Computed values

| crystal | symmetry | method | remark | relative energy E_rel (reference: P63mc structure) [meV/atom] |
|---|---|---|---|---|
| SiC | P63/mmc | DFT-r2SCAN | doubtful: it includes the strain energy of another functional's geometry | 886.8 |